Si in FER-type silica with 0 Ge by r²SCAN-D4 => binding energy Eb of adsorbed H2O 33.9 kJ/mol, binding energy Eb of adsorbed CH3CN 62.4 kJ/mol, pore-limiting diameter (PLD) 3.9 Å